Computed values

Calculations on RbCN (space group R3m) (on the lattice of KCN) with DFT-LDA yield a hole conductivity effective mass (directional harmonic mean) of 1.944 m_0.
With r²SCAN+D3(BJ), we obtain for orthorhombic stannous oxide (space group Cmce, no. 64) (at p = 6 GPa) a hole conductivity effective mass (directional harmonic mean) of 0.729 m_0.
With r²SCAN+D3(BJ), we obtain for triclinic C10H6Te2 (space group P-1, no. 2) (at p = 0.5 GPa) a hole conductivity effective mass (directional harmonic mean) of 1.554 m_0.
With AK13, we obtain for Ba2ScBiO6 (space group Fm-3m) (remark: doubtful) a hole conductivity effective mass (directional harmonic mean) of 1.439 m_0.
Calculations on tetragonal ordered Ba0.5Sr0.5WO4 (space group I-4, no. 82) with DFT (PBEsol) yield a hole conductivity effective mass (directional harmonic mean) of 2.561 m_0.
Calculations on rhombohedral indium gallium phosphide In2Ga5P7 (space group R3m, no. 160) with DFT (r2SCAN) yield a hole conductivity effective mass (directional harmonic mean) of 0.315 m_0.
With optB86b-vdW, we obtain for tetragonal sodium thallium niobium oxide Na2TlNbO4 (space group I-42m, no. 121) (-1% equibiaxial strain in (110)) a hole conductivity effective mass (directional harmonic mean) of 2.611 m_0.
Calculations on monoclinic barium lanthanum niobium oxide Ba2LaNbO6 (space group C2/m, no. 12) with hybrid DFT (HSE06) (remark: doubtful) yield a hole conductivity effective mass (directional harmonic mean) of 2.801 m_0.
Calculations on Ga2BN3 (space group Imm2) (at 2.5 GPa) with DFT (PBEsol) yield a hole conductivity effective mass (directional harmonic mean) of 0.493 m_0.
Calculations on rhombohedral COTe (space group R3m, no. 160) (under uniaxial strain of +2% in the [11-20] direction) with TASK (remark: doubtful) yield a hole conductivity effective mass (directional harmonic mean) of 2.172 m_0.
With rVV10, we obtain for C8H6O2 (space group P21/c) (remark: doubtful) a hole conductivity effective mass (directional harmonic mean) of 3.721 m_0.
With rMS-RPBEl, we obtain for PbTa2O6 (space group P-31m) a hole conductivity effective mass (directional harmonic mean) of 0.638 m_0.
With mBJ, we obtain for CsHgAs3O6 (space group R3) a hole conductivity effective mass (directional harmonic mean) of 1.047 m_0.
With DFT (r2SCAN), we obtain for Mg7S5SeTe (space group R3m) a hole conductivity effective mass (directional harmonic mean) of 0.356 m_0.
Calculations on TiSiC2 (space group P-4m2) with DFT (r2SCAN) yield a hole conductivity effective mass (directional harmonic mean) of 1.236 m_0.
With r²SCAN+rVV10, we obtain for C12H8AuN5O3 (space group C2) a hole conductivity effective mass (directional harmonic mean) of 4.422 m_0.